{"compound": "Ta2V", "space_group": "P4/mmm", "method": "DFT (r2SCAN)", "V/N [Å3/atom]": 17}
{"compound": "Co2Cu", "space_group": "I4/mmm", "method": "WC", "ΔHf [eV per atom]": 0.1}
{"compound": "HfZrFe7", "space_group": "Cm", "system": "superlattice with a 1 + 1 repeat", "method": "mBEEF", "density of states within about 0.4 eV of the Fermi energy [states/eV per atom]": 0.682, "spin polarization near the Fermi level [%]": -28.09, "largest atomic spin magnetic moment [μ_B]": 2.535}
{"compound": "WCo4Cu", "space_group": "F-43m", "method": "DFT (PBEsol)", "ΔHf [eV per atom]": 0.1}
{"compound": "SrNiPdGaSi", "space_group": "P4/nmm", "system": "superlattice with a 1 + 1 repeat", "method": "DFT (PBEsol)", "calculated VBM–CBM gap [eV]": 0.0}
{"compound": "In2BiAs", "space_group": "P-4m2", "method": "DFT (r2SCAN)", "a-axis length [angstrom]": 4.545, "cell length c [angstrom]": 6.448, "mass density [g/cm³]": 6.404, "average nearest-neighbor distance [angstrom]": 2.745, "average bond length from In to its 4 closest atoms [angstrom]": 2.789}
{"compound": "Ga3P2As", "space_group": "I-4m2", "method": "TASK", "calculated VBM–CBM gap [eV]": 2.2}
{"compound": "full-Heusler VRu2Si", "method": "DFT (r2SCAN)", "remark": "not the ground state", "R at 589 nm [%]": 55.39, "index of refraction at 589 nm": 5.976, "optical extinction coefficient at a wavelength of 589 nm": 2.218, "index of refraction at 193 nm": 1.217}
{"compound": "Fe6ScAlN", "space_group": "P4mm", "system": "1 + 1 superlattice", "method": "hybrid DFT (HSE06)", "calculated VBM–CBM gap [eV]": 0.0}
{"compound": "Po3Bi2", "system": "ultrathin sheet, bilayer, parallel stacking, Po over Po", "method": "HSE06+D3", "CBM depth below vacuum [eV]": 4.4}
{"compound": "ordered ZrTe0.25S0.25Se1.5", "space_group": "Pm", "method": "DFT (LDA)", "remark": "doubtful: it includes the strain energy of another functional's geometry", "ΔHf [eV per atom]": -1.3}
{"compound": "lanthanum tantalate", "space_group": "Cmc21", "method": "DFT (PBEsol)", "ΔHf [eV per atom]": -3.3}